First-principles data

r2SCAN predicts that Sc5O2 in C2/m has a shear modulus of 39 GPa and a Young's modulus of 102 GPa.
r²SCAN with HSE06 band edges predicts that the BaGe/Si(100) interface has an electron barrier of 0.134 eV and a hole barrier of 0.985 eV.
r2SCAN gives amorphous Al2O3 covered by CoSr (remark: a learned potential made the glass; this method failed a lab check: effective work function on HfO₂) an effective work function of 3.26 eV.
r²SCAN+rVV10 predicts that F-43m ZnSe(110) on R-3m Bi2Te3(0001) has a work of separation of 0.241 J/m², a shortest distance across of 3.60 Å and an interface dipole of 0.0986 eV.
r²SCAN+rVV10 gives Pmc21 AlGaN2(100) [wurtzite (11-20)] on Fdd2 Ag2O3(010) a work of separation of 3.03 J/m², a shortest distance across of 1.46 Å and an interface dipole of -1.47 eV.
r²SCAN+rVV10 gives P63/mmc C(0001) on Fdd2 Au2O3(010), fit 2 (remark: this method failed a lab check: work of separation) a work of separation of 0.506 J/m².
r²SCAN+rVV10 predicts that cubic YMg(110) on top of orthorhombic CaZrO3(010) (remark: this method failed a lab check: work of separation) has a work of separation of 1.66 J/m².
r2SCAN predicts that the Au impurity in Pt at T = 500 K has a segregation energy at the deepest site of -0.383 eV and a volume added per dissolved atom of 1.98 Å³.
r2SCAN predicts that amorphous Al2O3 covered by Ga3W (remark: a learned potential made the glass; this method failed a lab check: effective work function on HfO₂) has an effective work function of 4.03 eV.
HSE06 with r²SCAN's spin-orbit shift predicts that a WS2/antimonene van der Waals heterostructure has a calculated lower sheet's gap of 1.47 eV and a calculated upper sheet's gap of 2.04 eV.
r2SCAN predicts that monoclinic LaN4Sr in No. 5 has a volume of 14.9 Å³/atom.
HSE06 with r²SCAN's spin-orbit shift gives a W0.25Mo0.75S2/InSe van der Waals heterostructure a calculated lower sheet's gap of 2.39 eV and a calculated upper sheet's gap of 2.06 eV.